{"compound": "gas-phase ligand-exchange intermediate (reactants Al(CH3)3 + AlI3, products Al(CH3)2I + Al(CH3)I2)", "system": "spin singlet, original and newly formed bonds coexisting", "method": "PW6B95-D3(BJ)//ωB97X-D3(BJ)", "remark": "not checked against measurements", "ΔH(298 K) relative to separated reactants [kJ/mol]": -111.6}
{"compound": "Si–N bond cleavage in Si(CH3)(OH)2-NHSiH3 (a cluster model of SiCN) by HF in aqueous solution", "system": "with 3 extra explicit water molecules and 1 M etchant, via an associative route", "method": "LC-ωPBE-D3(BJ)/SMD//B3LYP-D4", "remark": "this method missed its lab check; ωB97M-V's Si-N barriers are far below those from measured etch rates", "Gibbs free energy barrier at 25 °C (largest rise from the reactants or any preceding minimum) [kJ/mol]": 50.8, "per-bond log10 TST rate (rate in s⁻¹) for 1 M etchant at T = 25 °C": 3.9}
{"compound": "bare CoSi2(111), ending in a Si-Co-Si trilayer", "system": "C atom (in C6H16NSi; bonded to 3 H and C; one of 4 alike) of reacted SiH3(NiPr2) (split into C6H16NSi (on Co and Si) and H (on Co and Si)), coverage 0.91 per nm²", "method": "RPBE ΔSCF on r²SCAN+rVV10 geometries", "remark": "not checked against measurements; other products may be lower", "binding-energy shift ΔEB of the C 1s level from that of C bound to 3 H and one C in gaseous SiH3(NiPr2) after addition of the adsorbate-free surface's work function φ [eV]": -0.83}
{"compound": "C49 HfSi2", "method": "TASK", "remark": "not checked against measurements", "specific Sharvin conductance, (001) plane [×10¹⁵ S/m²]": 0.398, "specific Sharvin conductance, (100) plane [×10¹⁵ S/m²]": 0.339, "specific Sharvin conductance, (010) plane [×10¹⁵ S/m²]": 0.208, "specific Sharvin conductance, (110) plane [×10¹⁵ S/m²]": 0.334, "specific Sharvin conductance, (101) plane [×10¹⁵ S/m²]": 0.368, "specific Sharvin conductance, (011) plane [×10¹⁵ S/m²]": 0.391}